Ga2 Sb1 Zr5 (Fmmm), Sn at the Sb position (Sn_Sb), 1 in 4 by MACE-MPA-0 (machine-learned potential) -> energy of substitution 0.61 eV
N4 Ti1 V1 Zr2 (11-20) (R3m), 7.7 Å film by HSE06 hybrid DFT -> vacuum work function 2.84 eV
Al1 Cu1 Pt1 Ti1 (F-43m), neutral antisite Ti on the Pt sublattice (Ti_Pt), 32-atom cell, from the pure elements by PET-OMat-S (machine-learned potential) -> E_form 2.72 eV
Cu1 Ge4 Pt3 Y2 (P-4m2) by optB88-vdW -> mean density of states in a window of roughly ±0.4 eV centred on E_F 0.428 states/eV per atom